{"formula": "manganese monoselenide (MnSe)", "sg": "#225", "xc": "HSE06", "total magnetic moment per atom [μ_B/atom]": 2.47}